First-principles data

We ran DFT (r2SCAN) on PbPt(SO4)2 (space group C2/m) and found that its theoretical least direct gap is 2.28 eV and its theoretical band gap with spin-orbit coupling is 2.13 eV.
We ran DFT (r2SCAN) on NiBaSi<sub>2</sub> (space group R-3m) and found that its reflectance (450 nm) is 38 %, its reflectance (550 nm) is 34 %, its reflectance (633 nm) is 35 % and its reflectance (650 nm) is 35 %.
We ran DFT (r2SCAN) on CoFeZrSc (space group P4mm) and found that its nearest neighbours (Zr–Fe) is 2.70 Å, its nearest neighbours (Zr–Co) is 2.74 Å and its nearest neighbours (Sc–Co) is 2.77 Å.
When CaOHCl (space group P6<sub>3</sub>mc) is calculated with DFT (r2SCAN), the bulk over shear modulus is 2.09, the longitudinal sound speed is 5.58 km/s, the transverse sound speed is 3.01 km/s, the mean sound speed is 3.36 km/s, the Debye temperature is 399 K and the minimum lattice thermal conductivity is 1.0 W/(m K).